Simulation summary

At the DD-PBE0 on HSE06 geometries level, the Be_Ga–F_O pair in beta-Ga2O3 [C2/m, monoclinic] (charge +1, spin 1/2, on the Ga site with 4 O at a mean 1.84 Å and the O site with 3 Ga at a mean 1.91 Å, about C1 symmetry, nucleus: Ga with 4 O at 1.81 to 1.93 Å, 1.93 Å from the atom with the most spin) shows a quadrupole coupling eQVzz/h of ⁶⁹Ga of 31.1 MHz and a net spin on the atom (in its Voronoi cell) of -0.007 electrons. At the r2SCAN on HSE06 geometries level, the Fe_Ga–Ge_Ga pair in gallium nitride (GaN) (charge +1, spin 5/2, about Cs symmetry, nucleus: Ga with 4 N at 1.94 to 1.95 Å, 3.18 Å from the atom with the most spin, mean of 2 alike) (remark: the sign means little, as η is near 1) shows a quadrupole coupling eQVzz/h of ⁶⁹Ga of 3.66 MHz. At the DD-PBE0 on HSE06 geometries level, the Al_Ge–Ga_Ge pair in rutile GeO2 (charge -1, spin 1/2, about Cs symmetry, nucleus: Ga with 6 O at 1.89 to 2.05 Å, part of the defect, 2.05 Å from the atom with the most spin) shows a quadrupole coupling eQVzz/h of ⁶⁹Ga of -13.8 MHz and a net spin on the atom (in its Voronoi cell) of -0.005 electrons. According to HSE06, the Li_Zn–Sn_Ga pair in indium gallium zinc oxide (InGaZnO4) [P2/m, monoclinic] (Ga and Zn ordered in rows, charge +1, spin 1/2, about C1 symmetry, nucleus: Ga with 5 O at 1.85 to 2.12 Å, 1.97 Å from the atom with the most spin) has a quadrupole coupling eQVzz/h of ⁶⁹Ga of 22.7 MHz, a field-gradient asymmetry η of 0.57, a net spin on the atom (in its Voronoi cell) of -0.010 electrons, a net s spin on the atom (in its PAW sphere) of -0.004 electrons, a net p spin on the atom (in its PAW sphere) of -0.009 electrons and a net d spin on the atom (in its PAW sphere) of -0.001 electrons. At the HSE06 level, the Ga_In–N_O pair in bixbyite In2O3 (charge +2, spin 1/2, on the In site with 6 O at a mean 2.19 Å, about C1 symmetry, nucleus: Ga with 4 O at 1.91 to 2.05 Å and 1 N at 1.92 Å, part of the defect, 1.92 Å from the atom with the most spin) shows a quadrupole coupling eQVzz/h of ⁶⁹Ga of 17.1 MHz, a field-gradient asymmetry η of 0.89, a net spin on the atom (in its Voronoi cell) of -0.001 electrons, a net s spin on the atom (in its PAW sphere) of -0.005 electrons, a net p spin on the atom (in its PAW sphere) of -0.005 electrons and a net d spin on the atom (in its PAW sphere) of 0.005 electrons.